DFT results

trigonal Ba3YSb2O9 in P-3m1, neutral V_O (next to 2 Sb), simulation box of 30 atoms by DFT (r2SCAN) → average displacement of first-nearest-neighbor atoms away from the defect site -0.114 angstrom, maximum displacement of a host atom from its unrelaxed position 0.158 angstrom
monoclinic Sr2NbN3 in C2/c, Ir_Nb, 1 out of 4 by DFT (LDA) (remark: doubtful: it includes the strain energy of another functional's geometry) → substitutional energy 5.03 eV
monoclinic Pb4SSeTe2 in C2/m by PET-MAD-S 1.6 (machine-learned potential) → bulk modulus B_0 45 GPa
cubic Nb3Te in Pm-3n, Li_Nb, doped with 16.7% lithium by DFT (PBEsol) → density of states N(E) averaged over approximately E_F ± 0.4 eV 0.676 states/eV per atom